Simulation summary

Compound; Space group; System; Method; Result; observed
Ca3Ti2O7; Cmcm; -; Meep, on r2SCAN with the gap of HSE06; "extinction ratio of the wire grid at 193 nm 26.9 dB; 193 nm transmittance as a wire-grid polarizer 29 %"; -
LuGaO3; P63cm; elements: metals; HSE06 hybrid DFT; minimum anti-site pair energy 1.58 eV; -
BeIn2O4; Pnma; -; strained cells' levels (r2SCAN, without spin-orbit coupling); conduction-band deformation potential 5.5 eV; -
Y2GeSe; R-3m; -; r2SCAN meta-GGA; E_form -1.63 eV per atom; -
jeppeite (K2Ti6O13); C2/m; -; r2SCANh; "calculated lowest direct bandgap 4.28 eV; mass density 3.60 g/cc; ΔE vs. competing phases -21 meV/atom"; band gap 3.5 eV (powder), density 3.3 g/cm³ (single crystal, 298 K)
Cs4HfO4; P2_1/c; -; r2SCAN meta-GGA; net magnetic moment μ 0.00 μB per atom; -
SrMgCoN2; C2/m; -; Boltzmann equation in r2SCAN; "r2SCAN BTE coherent share of κ_lat at 300 K 1.53 %; mode-averaged phonon linewidth normalized by frequency at 300 K with the r2SCAN meta-GGA 1.6 %"; -
Sc2GeTe4; C2/m; temperature: 300; r2SCAN meta-GGA; "phonon thermal conductivity κph in the direction where it is highest, from the Boltzmann equation with r2SCAN at 300 K 1.28 W m⁻¹ K⁻¹; r2SCAN-BTE orientationally averaged lattice thermal conductivity at 300 K in the isotopically pure limit 0.96 W m⁻¹ K⁻¹; relative weight of four-phonon processes in the scattering of heat-conducting phonons at 300 K (r2SCAN Boltzmann transport) 20.0 %; cutoff MFP giving half of the total lattice thermal conductivity at 300 K by the BTE with the r2SCAN meta-GGA 10.3 nm; r2SCAN phonon thermal conductivity in the a direction at 300 K from Boltzmann transport theory 0.68 W m⁻¹ K⁻¹; lattice thermal cond. κ_latt ∥ b (T = 300 K, r2SCAN, Boltzmann eq.) 1.28 W m⁻¹ K⁻¹"; -
SrCaMnO4; I4mm; (110) facet; r2SCAN+U; surface energy 1.12 J/m2; -
Sr6Y2Al4O15; C2; -; HSE06 hybrid DFT; calculated band-gap energy 5.79 eV; -
ZrTi2Ni; Cmcm; -; r2SCAN meta-GGA; "minimum over directions of the r2SCAN phonon-limited resistivity ρ at 300 K 36.27 μΩ cm; ratio of the largest to the smallest principal resistivity calculated with r2SCAN 2.31; phonon-limited resistivity at 77 K from the Ziman formula (r2SCAN) 7.13 μΩ cm; temperature coefficient of the phonon-limited resistivity at 300 K in r2SCAN 0.365 % per K; r2SCAN Drude scattering time τ at 300 K 11.8 fs; intraband plasma energy at the r2SCAN level 2.97 eV"; -
Zr4Si3Sb5; P-4m2; -; r2SCAN meta-GGA; calculated band-gap energy 0.00 eV; -
HfNbO4; I41md; -; HSE06 hybrid DFT; "calculated lowest direct bandgap 1.53 eV; calculated Eg (with SOC) 1.52 eV"; -
Al4SiO8; P-1; temperature: 600; Boltzmann equation in r2SCAN; "avg. lattice thermal conductivity (LTC) at 600 K with the r2SCAN meta-GGA 7.7 W m⁻¹ K⁻¹; minimum principal component of κph(600 K) from the BTE at the r²SCAN level 5.38 W m⁻¹ K⁻¹; κL anisotropy (max/min) at 600 K from the r²SCAN phonon BTE 2.01; mean relative spectral width of the phonon modes at 600 K from Boltzmann transport theory at the r²SCAN level 2.30 %; r2SCAN BTE coherent share of κ_lat at 600 K 18.00 %"; -
Ba3ZrRu2O9; P6_3/mmc; -; r2SCAN meta-GGA; "mass density 6.77 g/cc; ΔE vs. competing phases 6 meV/atom; cohesive energy Ec 5.90 eV per atom; Fermi-level density of states 0.28 per eV per atom"; -
barium cuprate; Cmcm; -; Boltzmann equation in r2SCAN+U; "off-diagonal share of the phonon thermal conductivity at 300 K in an r2SCAN+U BTE calculation 3.37 %; mean fractional phonon linewidth ⟨Γ/ω⟩ at T = 300 K from r²SCAN+U 2.5 %"; -